Simulation summary

With r2SCAN, we obtain for an O atom (bonded to 2 Ga and 2 Zn; to 2 Ga and 1 Zn without the defect; 3.09 Å from the defect) at interstitial H (charge -1; as a hydroxyl; nearest metals Ga at 2.5 Å, Ga at 2.6 Å, Zn at 2.6 Å, Zn at 2.9 Å and Zn at 3.4 Å) in gallium zinc oxide (amorphous, 1 Ga per 1 Zn) (remark: not checked against measurements; a learned potential made the glass; metals trap two of the electrons; includes a lasting rearrangement of the glass; without the cell's charged background, about 0.2 eV higher per unit of positive charge; with the core hole its sign may differ) an initial-state O 1s binding-energy shift (relative to its element's mean in the defect-free film) of 0.26 eV and an initial-state O 1s binding-energy shift (relative to the same atom without the defect) of 0.05 eV.

Calculations on interstitial He in TiAlN2 [I41/amd] (under 1 bar of He, if no compound forms) with PBEsol on rescaled r2SCAN geometries (remark: not checked against measurements) yield a log10 of the solubility in He atoms per host atom (100 °C) of -75.8, a log10 of the solubility in He atoms per host atom (400 °C) of -45.0 and a log10 of the solubility in He atoms per host atom (800 °C) of -30.7.

With RPBE on r2SCAN geometries, we obtain for an interstitial tantalum atom (Ta_i) in titanium monosilicide [Pnma] (remark: not checked against measurements; it pushes an atom of Ti off its site) a solution energy (against bulk Ta) of 5.24 eV.

Calculations on an O atom (bonded to 2 In and 1 Ga; 3.20 Å from the defect) at an O vacancy holding one H (charge -1; as H on metal; the missing O was bonded to 2 In and 1 Ga; nearest metals In at 1.9 Å, In at 2.1 Å, Ga at 2.4 Å, Ga at 3.3 Å and Ga at 3.4 Å) in amorphous mixed oxide of indium, gallium and zinc in the atomic proportions 3:2:1 with r2SCAN (remark: not checked against measurements; a learned potential made the glass; it may ionize in a larger cell; metals trap two of the electrons, and in HSE06 such forms are almost never as stable as charge +1; without the cell's charged background, about 0.2 eV higher per unit of positive charge; with the core hole its sign may differ) yield an initial-state O 1s binding-energy shift (relative to its element's mean in the defect-free film) of -0.05 eV and an initial-state O 1s binding-energy shift (relative to the same atom without the defect) of -0.02 eV.

Calculations on the recoil ejection of F from the surface of AlN(10-10) terminated by one F per surface Al atom and one H per surface N atom (topmost F, bonded to 1 surface Al atom, initial velocity along the outward normal, 0.93 nm² supercell, T = 0 K) with RPBE on r2SCAN geometries (remark: not checked against measurements) yield a frozen-atom removal energy (to take neutral F far away with every atom frozen) of 6.79 eV.

With optB88-vdW//rev-vdW-DF2, we obtain for Cu(hfac) adsorbed on Al/Cu-terminated θ-CuAl2(101) (hfac: hexafluoroacetylacetonate) (remark: the same calculation in rev-vdW-DF2 missed its lab check) a formation energy (against Cu(s), H2O(g), CH4(g), HF(g) and H2(g)) of 7.21 eV.

With rev-vdW-DF2, we obtain for HI(ads) → H(ads) + I(ads) over Mo(110) at 12.5 nm⁻² CO precoverage (simulation cell of 1.12 nm² in the surface plane) (remark: this method missed its lab check on clean surfaces' barriers; the clean surface was searched harder than the layer; the saddle is mainly another motion than the bond's breaking; it binds differently on the clean surface; the clean surface's value is doubtful) an energy of the transition state less that on the clean surface, both relative to the gas of 1.43 eV.

Calculations on an O atom (bonded to 1 Ga and 3 Zn; 3.42 Å from the defect) at interstitial H (charge +1; as a hydroxyl; nearest metals Zn at 2.3 Å, Zn at 2.5 Å, Ga at 2.6 Å, Zn at 2.8 Å and Zn at 2.9 Å) in gallium zinc oxide (amorphous, 1 Ga per 2 Zn) with r2SCAN (remark: not checked against measurements; a learned potential made the glass; without the cell's charged background, about 0.2 eV higher per unit of positive charge; with the core hole its sign may differ) yield an initial-state O 1s binding-energy shift (relative to its element's mean in the defect-free film) of 0.01 eV and an initial-state O 1s binding-energy shift (relative to the same atom without the defect) of 0.21 eV.

With ωB97X-D3(BJ), we obtain for gaseous NbHEt4 (name: tetraethylhydridoniobium) a Hirshfeld charge on the Nb atom of 0.67 e, a Hirshfeld charge on the lone H on the central Nb of -0.13 e, a least positive Hirshfeld charge on one ethyl ligand of -0.17 e and a most positive Hirshfeld charge on one ethyl ligand of -0.09 e.

With transition-state theory on PBEsol with r2SCAN+rVV10's prefactor, we obtain for a single Ti adatom on Cu(110) (remark: the same calculation in r2SCAN+rVV10 missed its lab check on barriers; the adatom is metastable, as it's lower once it enters or rearranges the surface; the prefactor is assumed, and may be tenfold off) a rate per path of exchange with a surface atom (25 °C) of 3.6e+09 s⁻¹, a rate per path of exchange with a surface atom (100 °C) of 1.4e+10 s⁻¹ and a rate per path of exchange with a surface atom (250 °C) of 6.2e+10 s⁻¹.

With DD-PBE0 on HSE06 geometries, we obtain for technetium incorporated on the indium sublattice (TcIn) in bixbyite indium sesquioxide [Ia-3] (charge +2, spin 1, on the In site with 6 O at a mean 2.19 Å, about C2 symmetry, nucleus: Tc with 6 O at 1.90 to 2.13 Å, part of the defect and with the most spin) (remark: not checked against measurements) a quadrupole coupling eQVzz/h of ⁹⁹Tc of 41.0 MHz.

Calculations on Zn/Zr co-substituted AlN in the layered hexagonal phase, kept flat, with cation-site fractions of 16.7% and 16.7%, respectively (εxx = εyy = -3% referred to the wurtzite phase's (0001) plane, one SQS realization, Al32Zn8Zr8N48) with r2SCAN+rVV10 yield an effective coordination number of N of 3.2 and a mean bond length of N of 1.837 Å.

Calculations on the band of the O-H stretch of weakly hydrogen-bonded OH bonded to Ga and In (one mode per cell) at the reacting site after the step O-H* + SiH3(NiPr2) → O-SiH3* + HNiPr2 on InGaZnO4 (amorphous, surface OH: 6.9 nm⁻²) (lateral cell size 1.2 nm²) with rev-vdW-DF2 (remark: such values missed their lab check in r2SCAN+rVV10; one small patch, and a learned potential made the glass; the product may have lower forms) yield a harmonic wavenumber of 3545 cm-1.

Calculations on an interstitial beryllium atom (Be_i) in niobium mononitride [P-6m2] with r2SCAN yield a Bader charge of Be of 1.17 e, a magnetic moment of Be of 0 μB, a relaxation volume of 6.6 Å³ and a shortest Be-N distance of 1.67 Å.

Calculations on a Ga atom (bonded to 4 O; 3.73 Å from the defect) at an O vacancy (charge 0; the missing O was bonded to 1 In and 2 Ga; nearest metals Ga at 1.7 Å, Ga at 1.8 Å, In at 2.6 Å, In at 3.2 Å and Zn at 3.5 Å) in amorphous mixed oxide of indium, gallium and zinc in the atomic proportions 2:3:1 with r2SCAN (remark: not checked against measurements; a learned potential made the glass; with the core hole its sign may differ) yield an initial-state Ga 1s binding-energy shift (relative to its element's mean in the defect-free film) of 0.03 eV and an initial-state Ga 1s binding-energy shift (relative to the same atom without the defect) of 0.00 eV.

With r2SCAN+rVV10//rev-vdW-DF2, we obtain for the reaction Ni(tmeda)Cl2* + Si* → Ni(tmeda)Cl* + SiCl* on Ni/Si-terminated NiSi(111) precovered with 2.6 Si per nm² (1.54 nm² cell, tmeda: tetramethylethylenediamine) (remark: the same calculation in rev-vdW-DF2 missed its lab check on clean surfaces' barriers; the clean surface's cell may differ in width; the clean surface's value is doubtful; further bonds break past the saddle; it binds differently on the clean surface) an energy of the transition state less that on the clean surface, both relative to the gas of 0.77 eV.

Calculations on a gallium vacancy defect paired with scandium incorporated on the gallium sublattice (VGa–ScGa) in wurtzite gallium(III) nitride [P63mc] (charge -1, spin 1, about Cs symmetry, nucleus: Ga with 4 N at 1.88 to 1.97 Å, 3.85 Å from the atom with the most spin) with r2SCAN on HSE06 geometries (remark: the isotropic part lacks core polarization; in a test radical the isotropic part was over 25% off the all-electron value) yield an isotropic ⁶⁹Ga hyperfine coupling a of -8.11 MHz and an axial ⁶⁹Ga hyperfine coupling b (A∥ = a + 2b) of 0.20 MHz.

Calculations on tantalum incorporated on the hafnium sublattice paired with barium incorporated on the hafnium sublattice (TaHf–BaHf) in m-hafnium dioxide (charge 0, spin 1/2, about C1 symmetry, nucleus: Hf with 7 O at 2.00 to 2.77 Å, 2.77 Å from the atom with the most spin) with PBEsol on HSE06 geometries (remark: this charge is never the stable one) yield a net spin on the atom (in its Voronoi cell) of -0.005 electrons.

With r2SCAN, we obtain for Si on Hf's site in HfC [Fm-3m] (rich limits set by the pure elements or spontaneous vacancies, ignoring other compounds) (remark: not checked against measurements) a solution energy (Hf-rich, Si from bulk Si) of 4.96 eV and a solution energy (C-rich, Si from bulk Si) of 3.52 eV.

With r2SCAN, we obtain for V_O near the amorphous-Al2O3/ZnO(11-20) interface (3.9 Å into the ZnO from interface 2, at a site bonded to 4 Zn, Fermi level at the VBM of ZnO, against O2 molecules) (remark: one site in one model; not checked against measurements) a formation energy (charge +2) of 2.72 eV, a formation energy (charge +1) of 3.67 eV and a formation energy (charge 0) of 4.10 eV.

Calculations on the band of the Si-C stretch of CH3 bonded to Si (one mode per cell) at the reacting site after the step SiMe3(NMe2) → SiMe3* + NMe2* on adsorbate-free W(110) (lateral cell size 1.1 nm²) with PBEsol (remark: the product may have lower forms) yield a mean length of the stretching bonds of 1.903 Å.

With ωB97M-V//ωB97X-D3(BJ), we obtain for the gas-phase ion-pair formation e⁻ + PdCl2(tmeda) → PdCl2⁻ + tmeda⁺ + e⁻ (tmeda: tetramethylethylenediamine) (remark: not checked against measurements) a thermochemical threshold energy at 0 K of 6.15 eV.

Calculations on CoSi thermal ALD (Co(iPrNC(Me)NiPr)2 pulse, then Si2H6 pulse) on the Co/Si-terminated (100) face of CoSi (doses: 10 Pa for 2 s then 100 Pa for 10 s, with 5 s purges, iPr-amd: N,N'-diisopropylacetamidinate) with a mean-field microkinetic model on rev-vdW-DF2 (worse than guessing on published processes) (remark: this model missed its lab check; growth from the precursor alone may be false; the precursor already loosens a ligand as it lands; the model has no sink for the precursor's carbon, so any that stays limits growth; no growth of CoSi, with solid Si3N4 favoured; that may be false, as this functional puts deposition too far uphill; not yet steady) yield a net Co growth per cycle (100 °C) of 0.017 atoms/nm² and a net Si growth per cycle (100 °C) of 0.034 atoms/nm².

Calculations on the reaction ZrF4* + AlH2* → AlH2F* + ZrF3* on Al-terminated D023-ZrAl3(110) with rev-vdW-DF2 yield a Zr-F distance in the transition state (breaking bond) of 2.77 Å, a F-Al distance in the transition state (forming bond) of 2.17 Å, a magnitude of the transition state's imaginary frequency (rigid slab) of 157 cm-1, a net Bader charge on the adsorbate in the transition state of -1.83 e and a zero-point correction to the forward barrier of -0.01 eV.